First-principles data

## Sb_1 on Al(111), prior to any reaction with the substrate
RPBE results
remark: the same calculation in r2SCAN+rVV10 missed its lab check
binding energy against the free atom (positive if bound): 2.84 eV

## regular Zr-O bond in the interfacial region of orthorhombic Hf0.5Zr0.5O2(100) on amorphous SiO2, 0.6 Å into the orthorhombic Hf0.5Zr0.5O2 from interface 1, total charge 0, reaction: Zr-O + H2 → Zr-H + H-O
RPBE + transition-state theory with a kT/h prefactor results
remark: one path at one site in one model; not checked against measurements
log10 of the zero-point-corrected forward rate per second (at 125 °C): -9.6
log10 of the zero-point-corrected forward rate per second (at 400 °C): -0.1
log10 of the zero-point-corrected reverse rate per second (at 125 °C): 4.3
log10 of the zero-point-corrected reverse rate per second (at 400 °C): 8.1

## single antimony adatom at the B-type step edge, with its triangular microfacet, on gold (111)
transition-state theory on RPBE with r2SCAN+rVV10's prefactor results
remark: the same calculation in r2SCAN+rVV10 missed its lab check on barriers; the prefactor is assumed, and may be tenfold off
rate per path of descending the step by exchange (25 °C): 2.5e+08 s⁻¹
rate per path of descending the step by exchange (100 °C): 1.6e+09 s⁻¹
rate per path of descending the step by exchange (250 °C): 1.3e+10 s⁻¹
rate per path of descending the step by exchange (400 °C): 4.2e+10 s⁻¹

## amorphous In-Ga-Zn oxide (In:Ga:Zn = 2:1:3), O atom (bonded to 2 In and 2 Zn; 3.21 Å from the defect) at an O vacancy holding one H (charge -1; as H on metal; the missing O was bonded to 1 In and 3 Zn; nearest metals Zn at 2.0 Å, Zn at 2.2 Å, In at 2.2 Å, Zn at 2.4 Å and Zn at 3.2 Å)
LAK on r2SCAN geometries results
remark: such values missed their lab check; a learned potential made the glass; it may ionize in a larger cell; metals trap two of the electrons, and in HSE06 such forms are almost never as stable as charge +1
quadrupole coupling C_Q of ¹⁷O: 3.79 MHz

## pristine Ru(0001), N atom (bonded to 2 H and C, and to Ru of the surface) of intact adsorbed (3-aminopropyl)triethoxysilane, θ = 0.63 nm⁻²
RPBE ΔSCF on r2SCAN+rVV10 geometries results
remark: not checked against measurements
core-level N 1s binding-energy shift (relative to N bonded to 2 H and C in gaseous APTES, after adding the adsorbate-free surface's work function): 0.11 eV

## cubic Y2O3 (Ia-3), (Ge_{Y} + V_{O}) complex, charge +1, on the Y site with 6 O at 2.25 to 2.33 Å, atom: Y with 5 O at 2.19 to 2.28 Å, 2.4 Å from the defect
r2SCAN ΔSCF results
remark: such values missed their lab check, which had only other elements
core-level Y 3d binding-energy shift (relative to the same site in the perfect crystal): 0.48 eV
core-level Y 3d binding-energy shift (relative to the mean over Y's sites in the perfect crystal): 0.45 eV
initial-state part of the Y 3d shift (relative to the same site in the perfect crystal): 0.60 eV
final-state (screening) part of the Y 3d shift (relative to the same site in the perfect crystal): -0.12 eV

## product complex of the vapor-phase ligand redistribution MoCl5 + Al(C2H5)3 → Mo(C2H5)Cl4 + Al(C2H5)2Cl, multiplicity = 2
ωB97X-D3(BJ) results
Al-Cl distance (bond that the reaction forms): 2.26 Å
Al-Cl Mayer bond order (bond that the reaction forms): 0.66

## the reaction Hf(NH3)I4* → Hf(NH2)(HI)I3* on Hf/N-terminated HfN(100)
RPBE//rev-vdW-DF2 results
remark: this method puts whole depositions too far uphill
reaction energy (each species adsorbed separately): 1.26 eV

## single Ti adatom at a close-packed step on vicinal W(110)
transition-state theory on PBEsol with r2SCAN+rVV10's prefactor results
remark: the same calculation in r2SCAN+rVV10 missed its lab check on barriers
rate per path of hopping on the terrace (25 °C): 14000 s⁻¹
rate per path of hopping on the terrace (100 °C): 650000 s⁻¹
rate per path of hopping on the terrace (250 °C): 5.4e+07 s⁻¹
rate per path of hopping on the terrace (400 °C): 6.2e+08 s⁻¹

## 6-atom Co nucleus on low-cristobalite SiO2(101) covered with 4.9 NH2 per nm², lowest-energy structure found, unreacted with the surface
GGA-PBEsol results
remark: the same calculation in r2SCAN+rVV10 missed its lab check; may include a change of the surface itself; rests on an intact structure that is metastable against reacting with the surface; the surface is metastable, as it has a lower form
energy to split into adsorbed clusters of 4 and 2 atoms: 3.73 eV

## (0001) surface of β-Si3N4 bearing 6.0 NH2 and 6.0 NH per square nanometer, band of the antisymmetric Si-N stretch of NH bonded to two Si (one mode per cell) at the reacting site before the step N-H* + HfCl4 → N-HfCl3* + HCl, cell area 1.5 nm²
r2SCAN+rVV10 results
remark: not checked against measurements; less sure, as it couples to atoms that were held
infrared intensity (per cell, field normal to the surface): 2.7 km/mol

## •Ga≡N3 defect near the interface of SiO2 on polar-face Al0.25Ga0.75N, 0.6 Å into the Al0.25Ga0.75N from interface 1, the metal face, (0001), of Al0.25Ga0.75N against SiO2, total charge 0, reaction: among the atoms of Ga-H + HF, a step that breaks Ga-H and F-H and forms Al-F and H-H
HISS results
remark: one path at one site in one model; a more direct path may be much lower; an end point may not be fully relaxed; not checked against measurements
reverse barrier: 0.58 eV

## diamond-cubic Ge (Fd-3m), Co_{Ge} center, at the measured lattice, charge -2, spin 3/2, about Td symmetry, nucleus: Ge with 4 Ge at 2.44 to 2.45 Å, 6.18 Å from the atom with the most spin, mean of 12 alike
PBEsol on HSE06 geometries results
net spin on the atom (in its Voronoi cell): 0.020 electrons

## Bi3SbTe6 (R-3m), Ru_{i} center, alloy with an ordered atomic arrangement
HSE06 hybrid DFT results
remark: a lower state may be missing; spin-orbit coupling matters here, and is left out; less sure for a partly filled d or f shell; a charge may not be stable; this method missed its lab check
transition level above valence band (+2/+1): 0.43 eV
transition level below conduction band (+2/+1): 0.29 eV
transition level above valence band (+1/0): 0.45 eV
transition level below conduction band (+1/0): 0.26 eV

## Al2Ti (Cmmm), atomic site-swapping disorder, degree of long-range order -0.01 on a scale from 0 (random) to 1 (ordered), ferromagnetic initial guess
GGA-PBEsol results
remark: relaxed without spin
rough share of the projected density of states at the Fermi level (on Ti): 89 %
rough share of the projected density of states at the Fermi level (on Al): 11 %

## reaction Ta(CH3O)N* + H* → TaN* + CH3OH* on N-terminated ε-TaN(10-11)
harmonic transition-state theory on rev-vdW-DF2 results
remark: this method missed its lab check on barriers; a much lower path may exist
log10 of the forward rate constant in s⁻¹ (200 °C, per site at unit coverages): -20.2
log10 of the forward rate constant in s⁻¹ (300 °C, per site at unit coverages): -14.6
log10 of the forward rate constant in s⁻¹ (400 °C, per site at unit coverages): -10.6
log10 of the backward rate constant in s⁻¹ (300 °C, per site at unit coverages): 3.8

## Si(110) surface with all other sites capped by H, band of the antisymmetric stretch of H bonded to B and Ge (one mode per cell) at the reacting site after the step B2H6(g) → BH3* + BH3(g) (at two bonded surface atoms (bare Ge and bare Ge)), cell area 1.3 nm²
rev-vdW-DF2 results
remark: not checked against measurements; the product may have lower forms
infrared intensity (per cell, field normal to the surface): 17 km/mol

## gas-phase ion-pair formation e⁻ + WCl4(OiPr)2 → WCl3(OiPr)2⁺ + Cl⁻ + e⁻
r2SCAN-D4//ωB97X-D3(BJ) results
remark: not checked against measurements
thermochemical threshold energy at 0 K: 6.21 eV

## the reaction RuCl4* → RuCl3* + Cl* on Al-terminated RuAl(100) precovered with 14.9 Al per nm², 1.07 nm² cell
harmonic transition-state theory on optB88-vdW//rev-vdW-DF2 results
remark: the same calculation in rev-vdW-DF2 missed its lab check on clean surfaces' barriers; the saddle has no imaginary mode on a rigid slab; the layer is metastable; the saddle is mainly another motion than the bond's breaking; may be too fast, as any rise to the separated fragments isn't counted
log10 of the reaction probability per collision from the gas (300 °C): 0.0

## ordered Hf0.5Zr0.5O2 (Pc), (La_{Hf} + V_{O}) complex, polar orthorhombic phase, Hf and Zr in alternate (001) planes, charge -2, spin 1/2, on the O site with 2 Hf and 1 Zr at a mean 2.11 Å, about C1 symmetry, nucleus: Zr with 7 O at 2.00 to 2.29 Å, with the most spin
r2SCAN on HSE06 geometries results
remark: hardly checked against measurements for such a metal; much of the isotropic part may be the PAW potential's error; the isotropic part is numerically unsure by about 3 MHz; the orbital term is left out, and may be large; the isotropic part lacks core polarization; in a test radical the isotropic part was over 25% off the all-electron value
isotropic ⁹¹Zr hyperfine coupling a: 19.2 MHz

## the reaction SiH3N(CH3)2* → SiH2N(CH3)2* + H* on Si-terminated C54-TiSi2(111) precovered with 3.9 (Cp) per nm², 1.82 nm² cell
harmonic transition-state theory on RPBE//rev-vdW-DF2 results
remark: it may split as it lands; the layer has a lower arrangement that the search missed; getting through the layer probably has a higher barrier; may be too fast, as any rise to the separated fragments isn't counted; the reactant is unbound in this method, so this means little
log10 of the forward rate constant in s⁻¹ (200 °C): -6.8
log10 of the forward rate constant in s⁻¹ (300 °C): -3.9
log10 of the forward rate constant in s⁻¹ (400 °C): -1.8

## HI adsorbed on bare monoclinic ZrO2(-111), coverage 0.75 per nm², intact
ωB97M-V//r2SCAN+rVV10 results
remark: not checked against measurements; at best metastable, as a reacted form is lower in r2SCAN+rVV10
adsorption energy (negative if bound): -0.56 eV

## gaseous ZnEt2(OMe2), name: (dimethyl ether)diethylzinc
binary-encounter-Bethe (BEB) theory on G0W0 levels//ωB97X-D3(BJ) results
remark: not checked against measurements
electron-impact ionization rate coefficient (Maxwellian electrons, kT = 2 eV): 6.8e-16 m³/s
electron-impact ionization rate coefficient (Maxwellian electrons, kT = 3 eV): 5e-15 m³/s
electron-impact ionization rate coefficient (Maxwellian electrons, kT = 5 eV): 3.1e-14 m³/s
electron-impact ionization rate coefficient (Maxwellian electrons, kT = 10 eV): 1.6e-13 m³/s

## H2O* ⟶ OH* + H* on a 15.3 nm⁻² Si-precovered, Si-terminated IrSi(011) surface (b < a < c), surface cell area 1.57 nm²
RPBE//rev-vdW-DF2 results
remark: the surface itself rearranges; the layer is metastable
activation barrier from the adsorbed reactant: 0.21 eV
reverse activation barrier from the separately adsorbed products: 1.94 eV